First-principles data

RPBE run on Mn at the [1-210](10-11) STGB in hcp Ru (tilt axis [1-210], boundary plane (10-11)), 0.66 nm² per solute atom (remark: the same calculation in r2SCAN missed its lab check) finished: solute binding energy at the most stable site relative to a substitutional site in bulk Ru, negative if bound = -0.25 eV
DFT (r2SCAN) run on cobalt at the coincidence-lattice interface between Ru(0001) and the Ta-terminated (0001) face of WC-type TaN, area per solute 1.01 nm², supercell with 16:13 surface cells, rotation angle 13.9°, in-plane strains in TaN of 2.2% and 2.2% (remark: not checked against measurements; an idealized interface, with no sites tried inside the TaN) finished: solute binding energy at the most stable site relative to a substitutional site in bulk Ru, negative if bound = -0.57 eV
DFT (r2SCAN) run on S at the Ru(0001)/β-Si3N4(0001) coincidence interface, most open Ru site, solute density 1/1.58 nm⁻², coincidence cell 25:3, twist 30°, ε(Si3N4) = 2.6%, 2.6% (remark: not checked against measurements; an idealized interface, with no sites tried inside the Si3N4) finished: impurity segregation energy with respect to the substitutional position in bulk Ru (negative = attractive) = -2.18 eV
DFT (r2SCAN) run on Cl at the coincidence interface of Ru(0001) with Si-terminated 3C-SiC(111), substituting for Ru 0.7 Å from the interface plane, one solute atom per 0.76 nm², matched at 4:3 surface cells, rotated by 30°, SiC strained by 1.4% and 1.4% (remark: not checked against measurements; an idealized interface, with no sites tried inside the SiC) finished: impurity segregation energy with respect to the substitutional position in bulk Ru (negative = attractive) = -2.01 eV